Crystal & Space group & Case & Functional & Remark & Result \\
\hline
Cu8 Ge3 & C2/m & H in an interstitial position (H$_\text{i}$) & DFT (r2SCAN) & - & binding energy of one added H atom -0.89 eV; volume that one added H atom takes up 4.6 Å³; change of the cell's net moment with one H atom added 0.00 μB \\
Ba4 Hf1 O6 & R-3c & H in an interstitial position (H$_\text{i}$) & DFT (r2SCAN) & - & binding energy of one added H atom -1.50 eV; volume that one added H atom takes up 9.0 Å³; change of the cell's net moment with one H atom added 1 μB \\
C15b MgCu$_4$Sn & - & H in an interstitial position (H$_\text{i}$) & DFT (r2SCAN) & - & binding energy of one added H atom -0.48 eV; volume that one added H atom takes up 4.2 Å³; change of the cell's net moment with one H atom added 0.00 μB \\
Ga2 Ge1 Mg1 N4 & I-42m & H in an interstitial position (H$_\text{i}$) & DFT (r2SCAN) & may include the filling of a band & binding energy of one added H atom -2.50 eV \\
O1 Sc1 Zr3 & Pm-3m & H in an interstitial position (H$_\text{i}$) & DFT (r2SCAN) & - & binding energy of one added H atom 0.69 eV; volume that one added H atom takes up 0.7 Å³; change of the cell's net moment with one H atom added 0.00 μB \\
wurtzite InP & - & H in an interstitial position (H$_\text{i}$) & r2SCAN+rVV10 & - & binding energy of one added H atom -1.57 eV; volume that one added H atom takes up 5.7 Å³; change of the cell's net moment with one H atom added 1 μB \\
Ga3 Ir1 & P4$_2$/mnm & H in an interstitial position (H$_\text{i}$) & DFT (r2SCAN) & may include the filling of a band & binding energy of one added H atom -0.13 eV \\
Lu2 Pt1 Si2 & C2/m & H in an interstitial position (H$_\text{i}$) & DFT (r2SCAN) & - & binding energy of one added H atom 0.67 eV; volume that one added H atom takes up 0.0 Å³; change of the cell's net moment with one H atom added -0.80 μB \\
Mo1 W1 & Fd-3m & H in an interstitial position (H$_\text{i}$) & DFT (r2SCAN) & - & binding energy of one added H atom -0.76 eV; volume that one added H atom takes up 2.9 Å³; change of the cell's net moment with one H atom added 0.00 μB \\
Zr6N5 & C2/m & interstitial H & DFT (r2SCAN) & - & binding energy of one added H atom 0.39 eV; volume that one added H atom takes up -0.5 Å³; change of the cell's net moment with one H atom added 0.00 μB \\
Ga1 N2 Ti4 & Cmcm & H in an interstitial position (H$_\text{i}$) & DFT (r2SCAN) & - & binding energy of one added H atom 0.50 eV; volume that one added H atom takes up 1.7 Å³; change of the cell's net moment with one H atom added 0.00 μB \\
fluorite-type CoSi$_2$ & Fm-3m & H in an interstitial position (H$_\text{i}$) & DFT (r2SCAN) & - & binding energy of one added H atom -0.88 eV; volume that one added H atom takes up 2.8 Å³; change of the cell's net moment with one H atom added 0.00 μB \\
C3 Ta1 Zr2 & I4/mmm & H in an interstitial position (H$_\text{i}$) & DFT (r2SCAN) & in a cell of 24 atoms & binding energy of one added H atom -1.18 eV; volume that one added H atom takes up 2.7 Å³ \\
Be1 Cu4 Ho1 & P-6m2 & H in an interstitial position (H$_\text{i}$) & DFT (r2SCAN) & 4f moments left out & binding energy of one added H atom 0.19 eV; volume that one added H atom takes up 2.0 Å³; change of the cell's net moment with one H atom added 0.00 μB \\
Hg1 Mg11 Sc1 & C2/m & H in an interstitial position (H$_\text{i}$) & DFT (r2SCAN) & - & binding energy of one added H atom 0.22 eV; volume that one added H atom takes up 0.5 Å³; change of the cell's net moment with one H atom added 0.00 μB \\
S3 Sc4 Si1 & I4/mmm & H in an interstitial position (H$_\text{i}$) & DFT (r2SCAN) & - & binding energy of one added H atom -0.64 eV; volume that one added H atom takes up 2.7 Å³; change of the cell's net moment with one H atom added 0.00 μB \\